First-principles data

compound, symmetry, system, measured, functional, result
Tl3CdBr2Cl3, "C2/m, monoclinic", -, -, DD-r²SCANH with spin-orbit coupling, "bandgap difference (lowest direct − fundamental, DD-r2SCANH) 0.46 eV"
CuGaPb2, "I4/mcm, tetragonal", -, -, DFT (r2SCAN), total magnetic moment per atom 0.0 Bohr magnetons per atom
Cd5Sn3Ge2N10, "Pna21, orthorhombic", -, -, "the study of doping limits (r²SCAN, against HSE06's band edges)", p-type Fermi level limit above Ev 1.50 eV
caesium tetrafluoroaluminate, "P4/mbm, tetragonal", -, -, r²SCAN+rVV10, formation energy per atom -3.7 eV/atom
TaCoSi, Pnma, (210) surface, -, DFT (r2SCAN), r2SCAN molecular adsorption energy of N2 -0.95 eV
Al2Ge2Te5, "P-3m1, trigonal", -, -, r²SCAN+D4, G-modulus 16 GPa; E 41 GPa
indium(III) arsenide, -, -, "shear modulus = 31.4 GPa (zincblende, isotropic polycrystal average), Young's modulus = 76 GPa (polycrystal)", DFT (r2SCAN), G-modulus 29 GPa; E 74 GPa
Nb5Ni6Sn6, "Cm, monoclinic", -, -, DFT (r2SCAN), density ρ 8.11 g/cm3; energy relative to competing phases 6 meV per atom; cohesive energy per atom 4.97 eV/atom; N(EF) 0.35 per eV per atom
Ba2HfNbC2ON, "Pmma, orthorhombic", -, -, DFT (r2SCAN), formation energy per atom -1.3 eV/atom
MoFeP, "P4/nmm, tetragonal", -, -, DFT (r2SCAN), theoretical bandgap energy 0.0 eV
LuIn3O6, "R3, rhombohedral", -, -, hybrid DFT (HSE06), "theoretical smallest direct band-gap energy Eg,dir 3.54 eV; theoretical band gap including spin-orbit coupling 3.43 eV"
HfTeCl3, "P2/c, monoclinic", -, -, DFT (r2SCAN), formation energy per atom -1.7 eV/atom